Calculated properties

Ge–Si bond oxidation in Ge(OH)F2-SiH3 (SiGe cluster model) by aqueous H2O2, 3 additional explicit water molecules, 1 M etchant, stepwise oxidation by PBE0-D3(BJ)/SMD//B3LYP-D4 (remark: this method missed its lab check) → Gibbs energy of the fourth intermediate relative to the separated reactants (with the bond broken and nothing in its place, 25 °C) -37.1 kJ/mol, Gibbs energy of the fifth transition state relative to the separated reactants (Ge-O forms, O-O breaks and 3 H transfers, 25 °C) 30.4 kJ/mol, ΔG(separated reactants → product complex) at 25 °C -410.8 kJ/mol